Computed values

- PtF6* → PtF5* + F* on Si-terminated PtSi(011) (b < a < c) with 2.5 H nm⁻² preadsorbed, cell cross-section 1.58 nm^2: optB88-vdW//rev-vdW-DF2 (remark: the same calculation in rev-vdW-DF2 missed its lab check on clean surfaces' barriers; any barrier to entering the layer is left out; further bonds break past the saddle) transition-state level on the energy profile, with the gas-phase reactant as zero -6.65 eV
- an adlayer of CH3CH(CH2)CH3 on Al/Ru-terminated RuAl(110), 1.01 nm² cell: rev-vdW-DF2 Φ(θ = 1.0 nm⁻²) 4.13 eV, mean Bader charge per adsorbate at 1.0 per nm² -0.37 e, Φ(θ = 2.0 nm⁻²) 3.57 eV, mean Bader charge per adsorbate at 2.0 per nm² -0.43 e, Φ(θ = 3.0 nm⁻²) 3.23 eV, mean Bader charge per adsorbate at 3.0 per nm² -0.44 e
- amorphous InGaZnO4 of low density (5.53 g/cm³), O atom (bonded to 3 In and 1 Zn; 3.99 Å from the defect) at an O vacancy with one H 4.3 Å away (charge +1; as H on metal; the missing O was bonded to 3 Ga and 1 Zn; the metals nearest to the vacant site are Ga at 2.1 Å, Zn at 2.2 Å, Ga at 2.4 Å, Ga at 2.5 Å and Ga at 3.1 Å): HSE06 on r2SCAN geometries (remark: such values missed their lab check; a learned potential made the glass; the structure isn't a minimum in HSE06) ¹⁷O quadrupolar coupling constant C_Q -2.86 MHz
- non-crystalline La2O3, reaction La-O + H2 → La-H + H-O of one molecule with one La-O bond, one typical site: 2.86 Å bond, attacked La with 8 O neighbors, leaving O with 4 La neighbors, angles to the bond 92°, 93° and 159°: r2SCAN+rVV10 (remark: a learned potential made the glass; other bonds change too; the molecule falls apart with no barrier) ZPE correction to ΔE_rxn (relative to the separated gas molecule and glass) 0.20 eV
- Q³ α-cristobalite SiO2(101) surface (4.9 SiOH nm⁻²), band of the O-H stretch of weakly hydrogen-bonded OH bonded to Ga and Si (one mode per cell) at the reacting site before the step Ga-O-H* + HfCl4 → Ga-O-HfCl3* + HCl (earlier: GaMe3 binds at O-H and loses Me as CH4, then H2O replaces the grafted group's Me with OH, releasing CH4 (twice)), supercell cross-section 1.6 nm²: GGA-PBEsol (remark: not checked against measurements; another conformer than in r2SCAN+rVV10; rough, from few k-points) infrared band strength per cell, summed over the two in-plane axes 690 km/mol
- thermal ALD of Ni on Ni(111) from NiCl2, then Zn(C2H5)2, doses: 10 Pa for 2 s then 100 Pa for 10 s, with 5 s purges: a mean-field microkinetic model on optB88-vdW//rev-vdW-DF2 (worse than guessing on published processes) (remark: this model missed its lab check; growth may be false or begin too cold, as the functionals may put it too far downhill; the cycles deposit an excess of the co-reactant's metal, off the film's composition, with solid C favoured; the outcome rests on a by-product's vapour pressure, which is very unsure) net Ni gain per ALD cycle at a substrate temperature of 100 °C 5.0 atoms/nm²
- amorphous In-Ga-Zn oxide (In:Ga:Zn = 1:4:1), O atom (neighbours Ga at 1.90 Å (which has 4 O), Ga at 1.91 Å (3 O), In at 2.08 Å (4 O); 2.65 Å from the defect) at an O vacancy holding one H (charge 0; as H on metal; the missing O was bonded to 3 Ga; nearest metals Ga at 1.8 Å, Ga at 2.1 Å, Ga at 2.3 Å, Zn at 2.8 Å and Ga at 3.1 Å): LAK on r2SCAN geometries (remark: a learned potential made the glass; this form is never the stable one in HSE06) integrated s spin density within the atom's PAW sphere 0.007 electrons, n_p↑ − n_p↓ within the atomic PAW sphere 0.042 electrons
- (2×1) Si(100) with H on every dimer atom, one each, etch step I(g) → I (on its neighbour Si), with the surface's Si-Si (the named bond) parted, and Si-H formed (the first reaction of I• near the Si-Si dimer bond of (*Si)2(*SiH)SiI), 1.18 nm^2 surface supercell: r2SCAN+rVV10 (remark: the etchant has already bound at the start; the saddle may be that of another motion) zero-point energy (ZPE) contribution to the barrier height, relative to the path's starting point -0.01 eV
- clean (110) facet of NiAl, ordered monolayer of the alkyne C20H38 (R-C≡CH → RCC* + ½ H2, R = octadecyl), coverage 4.33 molecules nm⁻², 1 per surface cell: rev-vdW-DF2 (remark: this kind of calculation missed its lab check; such changes were mostly too negative) overlayer-induced change in work function ΔW -1.39 eV
- a-InZnO (In:Zn = 1:5), O atom (bonded to 2 In and 2 Zn; 3.29 Å from the defect) at an O vacancy holding one H (charge +1; as H on metal; the missing O was bonded to 2 In and 2 Zn; nearest metals Zn at 1.9 Å, In at 2.2 Å, In at 2.4 Å, Zn at 2.7 Å and Zn at 3.6 Å): LAK on r2SCAN geometries (remark: such values missed their lab check; a learned potential made the glass) ¹⁷O quadrupolar coupling constant C_Q 4.06 MHz
- amorphous In-Ga-Zn oxide (In:Ga:Zn = 1:3:6), O atom (bonded to 1 Ga and 2 Zn; 3.58 Å from the defect) at an O vacancy (charge +2; the missing O was bonded to 2 Ga and 1 Zn; nearest metals Ga at 1.6 Å, Ga at 2.0 Å, Zn at 2.4 Å, Ga at 3.3 Å and Zn at 3.3 Å): HSE06 on r2SCAN geometries (remark: such values missed their lab check; a learned potential made the glass; includes a lasting rearrangement of the glass) ¹⁷O quadrupolar coupling constant C_Q 3.90 MHz
- baddeleyite-type HfO2, Ba_Hf-Ti_Hf associate, in the q = -2 charge state: r²SCAN Bader effective charge of an individual O atom at a distance of 5.1 Å from the defect center -1.29 e
- amorphous Si3N4 with 4.3 NH2 and 4.3 NH per nm², etch step (*N)2(*NH)SiF + HCl(g) → (*N)(*NH)SiClF + *NH (HCl breaking the Si-N back bond (to *N)), at the Si that starts bonded to F at 1.61, N at 1.70, N at 1.78 and N at 1.82 Å, whose 1.78 Å bond breaks, 1.16 nm² cell: RPBE//r2SCAN+rVV10 (remark: not checked against measurements; one patch of a glass that a learned potential made; one site of one small amorphous model; the surface is metastable, as it has a lower form) energy of reaction from isolated reactants to product at the most favorable site sampled -0.97 eV
- the reaction 3 HfCl4(g) + 9/2 (CH3)2NNH2(g) → Hf3N4(s) + 9/2 CH3NCH2(g) + 12 HCl(g) + 1/2 NH3(g): optB88-vdW//rev-vdW-DF2 (remark: this method missed its lab check, putting depositions too far uphill) ΔE_rxn (electronic) 6.88 eV, thermodynamic driving force as ΔG of reaction at 200 °C, each gas at 1 bar -0.73 eV, thermodynamic driving force as ΔG of reaction at 300 °C, each gas at 1 bar -1.98 eV, thermodynamic driving force as ΔG of reaction at 400 °C, each gas at 1 bar -3.25 eV
- wurtzite InN in P6_3mc, No. 186, O_i, +1 charge state with 1 unpaired e⁻: r²SCAN nearest-neighbor O–N distance 1.37 Å, nearest-neighbor O–In distance 2.17 Å, O–In distance to the 2nd nearest In atom 2.18 Å
- B3 AlP, Pd_Al, best-case growth conditions for incorporation, μ_Pd = -0.74 eV and μ_Al = -1.12 eV with the elemental standard states as zero: r2SCAN with HSE06 band edges (remark: an unsure finite-size correction; not checked against measurements) energy of formation for net charge -3 with the electron chemical potential at the VBM 8.79 eV